Within HSE06 hybrid DFT, ZnHgSe2 in P3m1 is found to have a calculated smallest direct gap of 0.819 eV.